DFT results

At the rev-vdW-DF2 level, ScAuGe (P63mc) (+1% uniaxial strain along [11-20]) shows a D(E) averaged from about 0.2 eV below to about 0.2 eV above E_F of 0.319 states/eV per atom, an E(ε) − E(0) of 0.681 meV/atom and a uniaxial normal stress (compression negative) of 1.156 GPa.
At the r2SCAN+rVV10 level, KLu2FeSe6 (R-3) shows a D(E) averaged from about 0.2 eV below to about 0.2 eV above E_F of 0.598 states/eV per atom, a spin polarization near the Fermi level of 44.17 % and a largest local magnetic moment (spin contribution) of 3.484 μB.
According to HSE06, D022 TaAl3 (I4/mmm) (-1.5% biaxial strain parallel to (100), zero out-of-plane strain) has a lowest zone-center optical phonon frequency (negative if imaginary) of 173.5 cm⁻¹.
According to BLYP, Li2Cu2TiS4 (I-42m) has a mean atomic volume of 20.8 Å^3/atom.
According to GGA-PBEsol, Ca2AgZn (P4/mmm) (remark: without LO-TO splitting) has a top zone-centre optical mode of 196 cm⁻¹.
According to GFN1-xTB (tight binding), InAl3P3Bi (P3m1) (under 3 GPa pressure) has a lowest zone-center optical phonon frequency (negative if imaginary) of 12.49 cm⁻¹.
According to MACE-MPA-0 (machine-learned potential), Zr2PdAu3Al2 (P3m1) has a formation energy of -0.64 eV/atom.
At the GGA-PBEsol level, CdZn3Si2O8 (R-3m) shows a n_avg (long-wavelength limit, mean over directions) of 2.034 and a refractive index difference n_e − n_o of -0.004.
According to LDA, Ba3SSe2 (Immm) has a formation energy of -2.11 eV/atom.
According to HSE06, Be2HgZnTe4 (P3m1) has a theoretical VBM–CBM gap of 1.53 eV.
At the r²SCAN level, Sc2ZrIn (P4/mmm) shows a lattice constant a of 3.347 Å, a unit cell dimension c of 8.260 Å, a ρ_calc of 5.310 g/cc, a ⟨d_NN⟩ of 3.121 Å and a mean Zr–neighbor distance (12 nearest neighbors) of 3.238 Å.
At the GGA-PBEsol level, SnSi4Ge2C (Cm) (-3% equibiaxial strain in (001)) (remark: doubtful) shows an E(ε) − E(0) of 16.17 meV/atom.